Computed values

| formula | system | functional | remark | result |
|---|---|---|---|---|
| polar orthorhombic (Pca21) Hf0.5Zr0.5O2 with Gd on 6.25% of the cation sites and Ta on 6.25% of the cation sites | stress-free, one quasi-random Hf14Zr14Gd2Ta2O64 cell, single domain, axis 1 the long one and 3 along the polarization as counted from fluorite | r²SCAN | not checked against measurements | piezoelectric stress coefficient e33 -1.46 C m⁻²; piezoelectric stress coefficient e31 -2.04 C m⁻²; piezoelectric stress coefficient e32 -1.69 C m⁻²; piezoelectric stress coefficient e15 -0.31 C m⁻²; piezoelectric stress coefficient e24 0.71 C m⁻² |
| Zn-Si co-doped wurtzite GaN with 16.7% Zn and 16.7% Si on the cation sites | single-domain (0001) epitaxial film, -2% biaxial strain, alloy modeled by one Ga₃₂Zn₈Si₈N₄₈ SQS | GGA-PBEsol | not checked against measurements | piezoelectric stress coefficient e33 0.50 C m⁻²; piezoelectric stress coefficient e31 -0.63 C m⁻²; piezoelectric stress coefficient e15 -0.39 C m⁻²; effective e31 of a clamped film -0.76 C m⁻² |
| polar Pca2₁ HfO₂ containing Sc on 6.25% of cation sites together with compensating O-site vacancies on 1.56% of O sites | (111) film with ε_xx = ε_yy = +1% in the film plane, one quasirandom Hf₃₀Sc₂O₆₃ supercell, monodomain, index 1 for the long axis, index 3 for the polarization direction relative to fluorite | GGA-PBEsol | not checked against measurements | piezoelectric stress coefficient e33 -1.09 C m⁻²; piezoelectric stress coefficient e31 -1.68 C m⁻²; piezoelectric stress coefficient e32 -1.36 C m⁻²; piezoelectric stress coefficient e15 -0.26 C m⁻²; piezoelectric stress coefficient e24 0.66 C m⁻² |
| wurtzite Al₀.₆₇Sc₀.₃₃N containing 8.33 at.% lanthanum relative to total cations | single-domain (0001) epitaxial film, +3% biaxial strain, alloy modeled by one Al₂₈Sc₁₆La₄N₄₈ SQS | r²SCAN | not checked against measurements | piezoelectric stress coefficient e33 3.24 C m⁻²; piezoelectric stress coefficient e31 -0.62 C m⁻²; piezoelectric stress coefficient e15 -0.22 C m⁻²; effective e31 of a clamped film -3.04 C m⁻² |
| polar orthorhombic (Pca21) ZrO2 with La on 12.5% of the cation sites and Ta on 12.5% of the cation sites | stress-free, one quasi-random Zr24La4Ta4O64 cell, single domain, axis 1 the long one and 3 along the polarization as counted from fluorite | r²SCAN | not checked against measurements; the polar phase is strongly distorted; functionals disagree widely | piezoelectric stress coefficient e33 -0.93 C m⁻² |
| wurtzite GaN with Sc on 25% of the cation sites | (0001) film at 0% biaxial strain, one quasi-random Ga36Sc12N48 cell, single domain | r²SCAN | not checked against measurements | piezoelectric stress coefficient e33 1.43 C m⁻²; piezoelectric stress coefficient e31 -0.49 C m⁻²; piezoelectric stress coefficient e15 -0.25 C m⁻²; effective e31 of a clamped film -1.11 C m⁻² |
| polar Pca2₁ HfO₂ containing La on 6.25% of cation sites together with compensating O-site vacancies on 1.56% of O sites | (001) film with ε_xx = ε_yy = -1% in the film plane, one quasirandom Hf₃₀La₂O₆₃ supercell, monodomain, index 1 for the long axis, index 3 for the polarization direction relative to fluorite | GGA-PBEsol | not checked against measurements | piezoelectric stress coefficient e33 -1.14 C m⁻²; piezoelectric stress coefficient e31 -1.18 C m⁻²; piezoelectric stress coefficient e32 -1.42 C m⁻²; piezoelectric stress coefficient e15 -0.15 C m⁻²; piezoelectric stress coefficient e24 0.69 C m⁻² |
| wurtzite AlN carrying Mg on the cation sublattice at 4.17% site occupancy and O on the anion sublattice at 4.17% site occupancy | zero stress, one Al₄₆Mg₂N₄₆O₂ special quasirandom structure (SQS), single-domain | r2SCAN+rVV10 | not checked against measurements | piezoelectric stress coefficient e33 1.56 C m⁻²; piezoelectric stress coefficient e31 -0.61 C m⁻²; piezoelectric stress coefficient e15 -0.32 C m⁻²; effective e31 of a clamped film -1.07 C m⁻² |
| polar orthorhombic (Pca21) HfO2 with N on 1.56% of the anion sites and F on 1.56% of the anion sites | stress-free, Hf32O62NF cell, single domain, axis 1 the long one and 3 along the polarization as counted from fluorite | r²SCAN | not checked against measurements | piezoelectric stress coefficient e33 -1.16 C m⁻²; piezoelectric stress coefficient e31 -1.78 C m⁻²; piezoelectric stress coefficient e32 -1.41 C m⁻²; piezoelectric stress coefficient e15 -0.29 C m⁻²; piezoelectric stress coefficient e24 0.60 C m⁻² |
| Mg-Zr co-doped wurtzite GaN with 16.7% Mg and 16.7% Zr on the cation sites | single-domain (0001) epitaxial film, -2% biaxial strain, alloy modeled by one Ga₃₂Mg₈Zr₈N₄₈ SQS | r²SCAN | not checked against measurements | piezoelectric stress coefficient e33 1.15 C m⁻²; piezoelectric stress coefficient e31 -0.62 C m⁻²; piezoelectric stress coefficient e15 -0.40 C m⁻²; effective e31 of a clamped film -1.08 C m⁻² |
| wurtzite Al0.75Sc0.25N with Y on 16.7% of the cation sites | (0001) film at 0% biaxial strain, one quasi-random Al28Sc12Y8N48 cell, single domain | r²SCAN | not checked against measurements | piezoelectric stress coefficient e33 2.45 C m⁻²; piezoelectric stress coefficient e31 -0.74 C m⁻²; piezoelectric stress coefficient e15 -0.29 C m⁻²; effective e31 of a clamped film -2.32 C m⁻² |
| tellurium-doped ZrO₂ in the polar Pca2_1 phase, Te on 12.5% of cation sites | 0 GPa, Zr₂₈Te₄O₆₄ quasirandom supercell, single configuration, single domain, 1-axis on the long axis, 3-axis on the polarization vector as defined from cubic fluorite | GGA-PBEsol | not checked against measurements | piezoelectric stress coefficient e33 -0.88 C m⁻²; piezoelectric stress coefficient e31 -1.50 C m⁻²; piezoelectric stress coefficient e32 -1.28 C m⁻²; piezoelectric stress coefficient e15 -0.40 C m⁻²; piezoelectric stress coefficient e24 0.69 C m⁻² |
| polar orthorhombic (Pca21) ZrO2 with Cd on 9.38% of the cation sites and compensating vacancies on 4.69% of the O sites | stress-free, one quasi-random Zr29Cd3O61 cell, single domain, axis 1 the long one and 3 along the polarization as counted from fluorite | GGA-PBEsol | not checked against measurements; the polar phase is strongly distorted | piezoelectric stress coefficient e33 0.63 C m⁻²; piezoelectric stress coefficient e31 1.35 C m⁻²; piezoelectric stress coefficient e32 -0.76 C m⁻²; piezoelectric stress coefficient e15 0.42 C m⁻²; piezoelectric stress coefficient e24 0.78 C m⁻² |
| Y,W-codoped polar orthorhombic ZrO₂ (Pca2₁) with 12.5% Y and 6.25% W on the cation sites | 0 GPa, Zr₂₆Y₄W₂O₆₄ quasirandom supercell, single configuration, single domain, 1-axis on the long axis, 3-axis on the polarization vector as defined from cubic fluorite | HSE | not checked against measurements | piezoelectric stress coefficient e33 -1.66 C m⁻²; piezoelectric stress coefficient e31 -2.51 C m⁻²; piezoelectric stress coefficient e32 -1.83 C m⁻²; piezoelectric stress coefficient e15 -0.41 C m⁻²; piezoelectric stress coefficient e24 0.47 C m⁻² |
| wurtzite GaN containing 16.7 at.% scandium relative to total cations | single-domain (0001) epitaxial film, -1% biaxial strain, alloy modeled by one Ga₄₀Sc₈N₄₈ SQS | DFT-LDA | not checked against measurements | piezoelectric stress coefficient e33 1.01 C m⁻²; piezoelectric stress coefficient e31 -0.58 C m⁻²; piezoelectric stress coefficient e15 -0.36 C m⁻²; effective e31 of a clamped film -0.96 C m⁻² |
| polar orthorhombic (Pca21) ZrO2 with Er on 18.8% of the cation sites and compensating vacancies on 4.69% of the O sites | stress-free, one quasi-random Zr26Er6O61 cell, single domain, axis 1 the long one and 3 along the polarization as counted from fluorite | r2SCAN+rVV10 | not checked against measurements; the polar phase is strongly distorted; a more distorted form of the stress-free polar phase is lower | piezoelectric stress coefficient e33 0.05 C m⁻²; piezoelectric stress coefficient e31 1.44 C m⁻²; piezoelectric stress coefficient e32 -0.16 C m⁻²; piezoelectric stress coefficient e15 0.28 C m⁻²; piezoelectric stress coefficient e24 0.87 C m⁻² |
| wurtzite AlN containing 50 at.% scandium relative to total cations | single-domain (0001) epitaxial film, -2% biaxial strain, alloy modeled by one Al₂₄Sc₂₄N₄₈ SQS | r2SCAN+rVV10 | not checked against measurements | piezoelectric stress coefficient e33 2.84 C m⁻²; piezoelectric stress coefficient e31 -0.82 C m⁻²; piezoelectric stress coefficient e15 -0.24 C m⁻²; effective e31 of a clamped film -3.30 C m⁻² |
| wurtzite Al₀.₆₇Sc₀.₃₃N carrying Si on the cation sublattice at 4.17% site occupancy and C on the anion sublattice at 4.17% site occupancy | zero stress, one Al₃₀Sc₁₆Si₂C₂N₄₆ special quasirandom structure (SQS), single-domain | DFT-LDA | not checked against measurements | piezoelectric stress coefficient e33 2.81 C m⁻²; piezoelectric stress coefficient e31 -0.82 C m⁻²; piezoelectric stress coefficient e15 -0.26 C m⁻²; effective e31 of a clamped film -2.76 C m⁻² |
| wurtzite ZnO containing 8.33 at.% magnesium relative to total cations | zero stress, one Zn₄₄Mg₄O₄₈ special quasirandom structure (SQS), single-domain | HSE | not checked against measurements | piezoelectric stress coefficient e33 1.20 C m⁻²; piezoelectric stress coefficient e31 -0.57 C m⁻²; piezoelectric stress coefficient e15 -0.44 C m⁻²; effective e31 of a clamped film -1.15 C m⁻² |
| wurtzite AlN carrying Mg on the cation sublattice at 8.33% site occupancy and O on the anion sublattice at 8.33% site occupancy | zero stress, one Al₄₄Mg₄N₄₄O₄ special quasirandom structure (SQS), single-domain | HSE | not checked against measurements | piezoelectric stress coefficient e33 1.61 C m⁻²; piezoelectric stress coefficient e31 -0.63 C m⁻²; piezoelectric stress coefficient e15 -0.33 C m⁻²; effective e31 of a clamped film -1.14 C m⁻² |
| wurtzite Al₀.₆₇Sc₀.₃₃N containing 8.33 at.% yttrium relative to total cations | single-domain (0001) epitaxial film, +2% biaxial strain, alloy modeled by one Al₂₈Sc₁₆Y₄N₄₈ SQS | DFT-LDA | not checked against measurements | piezoelectric stress coefficient e33 3.86 C m⁻²; piezoelectric stress coefficient e31 -0.88 C m⁻²; piezoelectric stress coefficient e15 -0.16 C m⁻²; effective e31 of a clamped film -4.91 C m⁻² |
| wurtzite AlN containing 41.7 at.% lutetium relative to total cations | zero stress, one Al₂₈Lu₂₀N₄₈ special quasirandom structure (SQS), single-domain | r2SCAN+rVV10 | not checked against measurements | piezoelectric stress coefficient e33 2.30 C m⁻²; piezoelectric stress coefficient e31 -0.73 C m⁻²; piezoelectric stress coefficient e15 -0.29 C m⁻²; effective e31 of a clamped film -2.24 C m⁻² |
| charge-compensated V-doped polar orthorhombic HfO₂ (Pca2_1) with V on 12.5% and vacancies on 3.12% of the cation sites | 0 GPa, Hf₂₇V₄O₆₄ quasirandom supercell, single configuration, single domain, 1-axis on the long axis, 3-axis on the polarization vector as defined from cubic fluorite | r²SCAN | not checked against measurements | piezoelectric stress coefficient e33 -1.66 C m⁻²; piezoelectric stress coefficient e31 -2.55 C m⁻²; piezoelectric stress coefficient e32 -1.40 C m⁻²; piezoelectric stress coefficient e15 -0.51 C m⁻²; piezoelectric stress coefficient e24 0.64 C m⁻² |
| wurtzite BeO containing 16.7 at.% magnesium relative to total cations | zero stress, one Be₄₀Mg₈O₄₈ special quasirandom structure (SQS), single-domain | GGA-PBEsol | not checked against measurements | piezoelectric stress coefficient e33 1.04 C m⁻²; piezoelectric stress coefficient e31 -0.44 C m⁻²; piezoelectric stress coefficient e15 -0.18 C m⁻²; effective e31 of a clamped film -0.78 C m⁻² |
| Ta/N co-substituted polar orthorhombic HfO₂, Ta at 3.12% of the cation sublattice and N at 1.56% of the anion sublattice | 0 GPa, Hf₃₁TaO₆₃N quasirandom supercell, single configuration, single domain, 1-axis on the long axis, 3-axis on the polarization vector as defined from cubic fluorite | r²SCAN | not checked against measurements | piezoelectric stress coefficient e33 -1.25 C m⁻²; piezoelectric stress coefficient e31 -1.98 C m⁻²; piezoelectric stress coefficient e32 -1.52 C m⁻²; piezoelectric stress coefficient e15 -0.33 C m⁻²; piezoelectric stress coefficient e24 0.66 C m⁻² |
| wurtzite AlN containing 33.3 at.% lutetium relative to total cations | single-domain (0001) epitaxial film, 0% biaxial strain, alloy modeled by one Al₃₂Lu₁₆N₄₈ SQS | r²SCAN | not checked against measurements | piezoelectric stress coefficient e33 2.09 C m⁻²; piezoelectric stress coefficient e31 -0.71 C m⁻²; piezoelectric stress coefficient e15 -0.29 C m⁻²; effective e31 of a clamped film -1.85 C m⁻² |
| wurtzite GaN containing 8.33 at.% scandium relative to total cations | single-domain (0001) epitaxial film, +2% biaxial strain, alloy modeled by one Ga₄₄Sc₄N₄₈ SQS | r2SCAN+rVV10 | not checked against measurements | piezoelectric stress coefficient e33 1.34 C m⁻²; piezoelectric stress coefficient e31 -0.30 C m⁻²; piezoelectric stress coefficient e15 -0.19 C m⁻²; effective e31 of a clamped film -0.73 C m⁻² |
| Ca-Ti co-doped wurtzite GaN with 8.33% Ca and 8.33% Ti on the cation sites | single-domain (0001) epitaxial film, +2% biaxial strain, alloy modeled by one Ga₄₀Ca₄Ti₄N₄₈ SQS | GGA-PBEsol | not checked against measurements | piezoelectric stress coefficient e33 1.47 C m⁻²; piezoelectric stress coefficient e31 -0.17 C m⁻²; piezoelectric stress coefficient e15 -0.17 C m⁻²; effective e31 of a clamped film -0.70 C m⁻² |
| wurtzite Al₀.₇₅Sc₀.₂₅N containing 16.7 at.% lanthanum relative to total cations | single-domain (0001) epitaxial film, +3% biaxial strain, alloy modeled by one Al₂₈Sc₁₂La₈N₄₈ SQS | r2SCAN+rVV10 | not checked against measurements | piezoelectric stress coefficient e33 2.59 C m⁻²; piezoelectric stress coefficient e31 -0.57 C m⁻²; piezoelectric stress coefficient e15 -0.36 C m⁻²; effective e31 of a clamped film -2.23 C m⁻² |
| wurtzite AlN with In on 12.5% of the cation sites and La on 12.5% of the cation sites | stress-free, one quasi-random Al36In6La6N48 cell, single domain | HSE | not checked against measurements | piezoelectric stress coefficient e33 1.52 C m⁻²; piezoelectric stress coefficient e31 -0.61 C m⁻²; piezoelectric stress coefficient e15 -0.50 C m⁻²; effective e31 of a clamped film -1.16 C m⁻² |
| wurtzite Al₀.₆₇Sc₀.₃₃N containing 16.7 at.% lanthanum relative to total cations | zero stress, one Al₂₄Sc₁₆La₈N₄₈ special quasirandom structure (SQS), single-domain | r²SCAN | not checked against measurements | piezoelectric stress coefficient e33 2.02 C m⁻²; piezoelectric stress coefficient e31 -0.70 C m⁻²; piezoelectric stress coefficient e15 -0.48 C m⁻²; effective e31 of a clamped film -1.85 C m⁻² |
| wurtzite ZnO containing 25 at.% beryllium relative to total cations | zero stress, one Zn₃₆Be₁₂O₄₈ special quasirandom structure (SQS), single-domain | DFT-LDA | not checked against measurements; functionals disagree widely | piezoelectric stress coefficient e33 1.16 C m⁻² |